Simulation summary

Mg substituting for Ga near the interface of Al₂O₃ on Al₀.₂₅Ga₀.₇₅N(0001), 3.5 Å into the Al₀.₂₅Ga₀.₇₅N from its (0001) gallium-face interface with Al₂O₃ (interface 1) by hybrid DFT (HSE06) (remark: one site in one model; shallow levels aren't counted) -> stable charge state at the VBM of Al₀.₂₅Ga₀.₇₅N 1 e, lowest-energy charge state with the Fermi level at the Al₀.₂₅Ga₀.₇₅N CBM -1 e